crystal & system & theory & remark & result \\
\hline
the gas-phase abstraction Cu(iPr-amd) + NH2 → Cu(CH3CH(CH2)NC(CH3)NCH(CH3)CH3) + NH3 & iPr-amd: N,N'-diisopropylacetamidinate & PBE0-D3(BJ)//ωB97X-D3(BJ) & the same calculation in ωB97M-V missed its lab check on activation energies; the saddle lies below the separated products & ΔH‡(298 K) relative to separated reactants on the doublet surface -83.9 kJ mol⁻¹ \\
bimolecular gas-phase addition step HF + WO2Cl2 → WO(OH)Cl2F & - & ωB97M-V//ωB97X-D3(BJ) & not checked against measurements; part of the path wasn't followed, so the barrier may be higher & activation enthalpy at 298 K relative to the separated reactants on the singlet surface 24.4 kJ mol⁻¹ \\
gas-phase addition Mo((CH3)3CN)2(N(CH3)2)2 + HCl → Mo((CH3)3CNH)((CH3)3CN)(N(CH3)2)2Cl & - & PW6B95-D3(BJ)//ωB97X-D3(BJ) & not checked against measurements & activation enthalpy at 298 K relative to the separated reactants on the singlet surface -34.7 kJ mol⁻¹ \\
gas-phase protolysis MoHCp2(OH) + H2O → MoCp2(OH)2 + H2 & - & PBE0-D3(BJ)//ωB97X-D3(BJ) & the same calculation in ωB97M-V missed its lab check on activation energies & activation enthalpy at 298 K relative to the separated reactants on the singlet surface 183.5 kJ mol⁻¹ \\